First-principles data

[r²SCAN] melt-quenched amorphous InGaZnO4 (quench rate 3 K/ps), O atom (bonded to 1 Ga and 2 Zn; 3.98 Å from the defect) at an O vacancy holding one H (charge -1; as H on metal; the missing O was bonded to 1 In, 1 Ga and 1 Zn; nearest metals In at 1.7 Å, Ga at 1.8 Å, Zn at 2.1 Å, Zn at 2.8 Å and Ga at 3.1 Å) (remark: not checked against measurements; a learned potential made the glass; metals trap two of the electrons, and in HSE06 such forms are almost never as stable as charge +1; without the cell's charged background, about 0.2 eV higher per unit of positive charge; with the core hole its sign may differ): initial-state O 1s core-level binding energy shift relative to the O average in the defect-free film = -0.01 eV, initial-state ΔBE(O 1s) vs. the same atom without the defect = -0.01 eV